crystal	space group	functional	remark	magnetization M [μB per atom]
TaRuBe2	Fm-3m	r2SCAN meta-GGA	-	0.0
RbNaTl2V2O7	P3	r2SCAN meta-GGA	-	0.0
Cs3Pt4Sn2	Fmm2	r2SCAN+rVV10	the magnetic order is undecided	0.1
CsCa3O	P4mm	GGA-PBEsol	-	0.0
CaTh2Ge2	P4/mbm	r2SCAN meta-GGA	-	0.0
Cd4(SH)S3Cl	P21/m	HSE06+D3	-	0.0
LiAg2VS4	I-4	r2SCAN+rVV10	-	0.0
In(SeO4)(OH)	P-1	HSE06+D3	-	0.0
Ba5Sb4Te3	C2/m	r2SCAN+rVV10	-	0.0
MgHg2Cd8RhS12	P1	r2SCAN+rVV10	-	0.0
Ta8Mo7S	P4mm	r2SCAN+rVV10	-	0.0
TlCu6Pd25S14	Pm	r2SCAN meta-GGA	-	0.0
Ca14SnGe17O48	P1	r2SCAN meta-GGA	-	0.0
PbVBO5	P3121	r2SCAN+rVV10	-	0.0
Sc3Ti3N5	Pmmm	r2SCAN meta-GGA	-	0.0
Hf6Hg4Bi2N3	C2/m	r2SCAN meta-GGA	-	0.0